When the band of the antisymmetric In-O stretch of OH bonded to In (one mode per cell) at the reacting site before the step In-O-H* + HfCl4 → In-O-HfCl3* + HCl (earlier: InMe3 binds at O-H and loses Me as CH4, then H2O replaces the grafted group's Me with OH, releasing CH4 (twice)) on α-cristobalite SiO$_{2}$(101) slab bearing 4.9 single silanols (≡Si-OH) per square nanometer of surface (cell area 1.6 nm²) is calculated with GGA-PBEsol (remark: not checked against measurements; rough, from few k-points), the IR intensity per cell summed over both in-plane directions is 100 km/mol. We ran HSE06 on r2SCAN geometries on a metal with a share of the trapped electrons at an O vacancy holding one H (charge -1; with two electrons trapped on metals) in non-crystalline In-Ga oxide of metal composition In:Ga = 2:1 (remark: such values missed their lab check, which had only other elements; a learned potential made the glass; most sites may ionize in a larger cell; some sites aren't minima in HSE06; some sites include a lasting rearrangement of the glass; most sites are probably less stable than at charge +1) and found that its unsigned ¹¹⁵In QCC (C_Q), avg. of 26 In sites is 284 MHz, its unsigned quadrupolar coupling C_Q of the ¹¹⁵In nucleus, lowest value among 26 sites where the species is In is 103 MHz, its ¹¹⁵In quadrupole coupling e²qQ/h (C_Q), largest magnitude among 26 sites occupied by In is 461 MHz, its spread (1 s.d.) in the absolute value of the nuclear quadrupole coupling constant C_Q of ¹¹⁵In among 26 sites where the atom is indium is 108 MHz, its absolute value of C_Q(¹¹⁵In), averaged over the 3 sites with 3-fold oxygen coordination is 342 MHz and its size of the quadrupole coupling C_Q of ¹¹⁵In, mean over the 3 sites where it's bonded to 3 O and 1 H is 398 MHz. When an isolated slab with 6 metal-atom layers built from bulk ferroelectric Pca21 ZrO$_{2}$ in the (001) orientation (polar c direction, ε$_{∥}$ = +1.5% (biaxial), both faces bare, their signs taken from the polarization as cut) is calculated with one-shot HSE06 on r2SCAN+rVV10 orbitals and geometries (remark: not checked against measurements; the film left that phase as it relaxed, and what it became depends on the search; the k-mesh can miss a band edge), the EA of the positively polarized surface is 2.85 eV and the P− surface electron affinity is 2.85 eV. We ran transition-state theory with Eckart tunneling on PBE0-D3(BJ)//ωB97X-D3(BJ) on the vapor-phase conversion of SiH$_{2}$(OCH$_{3}$)$_{2}$ and AlH$_{3}$ into SiH$_{3}$OCH$_{3}$ and AlH$_{2}$(CH$_{3}$O) by exchange of ligands (remark: not checked against measurements; overstated, as the saddle lies below the reactants) and found that its log₁₀[k$_{∞}$(100 °C)/(cm³ molec⁻¹ s⁻¹)] is -9.3, its log₁₀[k$_{∞}$(200 °C)/(cm³ molec⁻¹ s⁻¹)] is -9.3, its log₁₀[k$_{∞}$(300 °C)/(cm³ molec⁻¹ s⁻¹)] is -9.4 and its log₁₀[k$_{∞}$(400 °C)/(cm³ molec⁻¹ s⁻¹)] is -9.8. When the etch step (*N)2SiF2 + HCl(g) → (*N)SiClF2 + *NH (HCl breaking the Si-N back bond; once the site has reacted with 1 HF) on amorphous Si$_{3}$N$_{4}$ with NH$_{2}$ and NH surface densities of 4.3 and 4.3 nm⁻² (cleavage of the 1.71 Å bond of the Si initially coordinated by F at 1.59 and 1.60 Å and N at 1.71 and 1.73 Å, cell area 1.16 nm²) is calculated with r2SCAN+rVV10 (remark: its edge-sharing tetrahedra may be unusually reactive; one patch of a glass that a learned potential made; one site of one small amorphous model; the surface is metastable, as it has a lower form), the product Si-Cl bond length (new bond) is 2.04 Å and the product N-H bond length (new bond) is 1.01 Å. When a F-for-O substitution complexed with a Mg-for-Al substitution in α-alumina in R-3c (charge +1, spin 1/2, about C1 symmetry, nucleus: Al with 6 O at 1.82 to 2.08 Å, 2.08 Å from the atom with the most spin) is calculated with HSE (remark: HSE06, which gave the structure, may spread the hole too far; the isotropic part lacks core polarization), the principal ²⁷Al hyperfine coupling of smallest magnitude is -7.60 MHz, the intermediate-magnitude principal component of A(²⁷Al) is -10.1 MHz and the largest-magnitude principal component of A(²⁷Al) is -10.5 MHz. When I substituting for one Ni atom 5.2 Å beneath the (100) surface of ferromagnetic Ni is calculated with rev-vdW-DF2, the height of I relative to the top atomic plane of the clean surface is -5.12 Å, the I displacement from the ideal lattice site is 0.08 Å, the closest iodine–nickel contact distance is 2.53 Å, the net Bader charge of I is 0.10 e, the Δm of the slab is -2.4 Bohr magnetons and the largest shift in a host atom's position is 0.19 Å. We ran optB88-vdW on rev-vdW-DF2 geometries on an ordered monolayer of the carboxylic acid C11H5F17O2 (R-COOH → RCOO* + ½ H2, R = 1H,1H,2H,2H-perfluorodecyl) on unmodified iridium (111) (packing density 3.14 molecules/nm², 2 per supercell) (remark: this kind of calculation missed its lab check; such changes were mostly too negative; noisy by about 0.05 eV) and found that its work-function modification Δϕ due to the coating is 0.09 eV. We ran RPBE//rev-vdW-DF2 on CH$_{3}$CCHCCH$_{2}$ adsorbed on η2-CuAl(001) terminated by Al and Cu (axes b < c < a) (remark: the same calculation in rev-vdW-DF2 missed its lab check) and found that its formation energy relative to CH$_{4}$(g) and H$_{2}$(g) is 6.27 eV. When the ligand transfer F* + SiHCl(CH3)2 → H* + SiFCl(CH3)2, which hands H to a top La atom (originally bonded to 9 F) on LaF3(0001) (1.33 nm² cell) is calculated with ωB97M-V//r2SCAN+rVV10 (remark: not checked against measurements), the E$_{ads}$ of the reactant prior to reaction (more negative = stronger binding) is -0.65 eV, the ΔE$_{r}$ from isolated reactants to desorbed products is 0.99 eV, the ΔE$_{rxn}$ (separated reactants → adsorbed products, before desorption) is 0.32 eV and the energy to desorb the gaseous product is 0.67 eV. When Al on Ga's site next to Be on Ga's site in wurtzite GaN in P63mc (charge 0, spin 1/2, about Cs symmetry, nucleus: Al with 4 N at 1.88 to 1.90 Å, part of the defect, 1.89 Å from the atom with the most spin) is calculated with PBEsol on HSE06 geometries (remark: the isotropic part lacks core polarization), the a$_{iso}$(²⁷Al) is -19.8 MHz and the ²⁷Al anisotropic hyperfine constant b (A∥ = a + 2b) is 0.75 MHz. We ran r2SCAN+rVV10//rev-vdW-DF2 on RhH(PF$_{3}$)$_{4}$* on NH-precovered Rh(111), 5.7 NH nm⁻² (surface cell area 1.57 nm²) (remark: the same calculation in rev-vdW-DF2 missed its lab check on clean surfaces; an adsorbed state may be short-lived; the slab's lower magnetic state isn't used; it binds differently on the clean surface) and found that its shift in adsorption energy vs. the clean surface (positive if weaker) is 0.18 eV. When the reaction MoO$_{2}$F$_{2}$ + CH$_{3}$CH(CH$_{3}$)OH → MoO$_{2}$(CH$_{3}$CH(CH$_{3}$)O)F + HF in the gas phase is calculated with transition-state theory with Eckart tunneling on r2SCAN-D4//ωB97X-D3(BJ) (remark: the same calculation in ωB97M-V missed its lab check on rates), the log₁₀[k$_{∞}$(100 °C)/(cm³ molec⁻¹ s⁻¹)] is -14.5, the log₁₀[k$_{∞}$(200 °C)/(cm³ molec⁻¹ s⁻¹)] is -14.7, the log₁₀[k$_{∞}$(300 °C)/(cm³ molec⁻¹ s⁻¹)] is -14.9 and the log₁₀[k$_{∞}$(400 °C)/(cm³ molec⁻¹ s⁻¹)] is -14.9. We ran ωB97M-V//r2SCAN+rVV10 on the ligand transfer F* + SiCl4 → Cl* + SiFCl3, which hands Cl to a top Li atom (originally bonded to 5 F) on LiF(100) (1.18 nm² cell) (remark: not checked against measurements) and found that its E$_{ads}$ of the reactant prior to reaction (more negative = stronger binding) is -0.40 eV, its ΔE$_{r}$ from isolated reactants to desorbed products is -0.27 eV, its ΔE$_{rxn}$ (separated reactants → adsorbed products, before desorption) is -0.64 eV and its energy to desorb the gaseous product is 0.37 eV. We ran optB86b-vdW on r2SCAN geometries on vacancy-mediated migration of Al in ruthenium monosilicide in Pm-3m (on the Si sublattice, in a pair with one Si vacancy) (remark: not checked against measurements) and found that its binding energy of the solute–vacancy pair (positive values mean binding) is -0.05 eV. We ran ωB97X-D3(BJ) on the vapor-phase conversion of WO$_{2}$(C$_{2}$H$_{5}$)Cl and Zn(C$_{2}$H$_{5}$)$_{2}$ into WO$_{2}$(C$_{2}$H$_{5}$)$_{2}$ and Zn(C$_{2}$H$_{5}$)Cl by exchange of ligands and found that its d(W–C) of the new bond in the first product is 2.11 Å, its MBO(W–C) for the new bond in the first product is 1.00, its Hirshfeld atomic charge of tungsten in product 1 is 0.77 e, its length of the new zinc–chlorine bond in the second reaction product is 2.11 Å, its second-product Mayer bond order for the newly created Zn–Cl bond is 1.02 and its Hirshfeld charge on Zn in the second product is 0.50 e.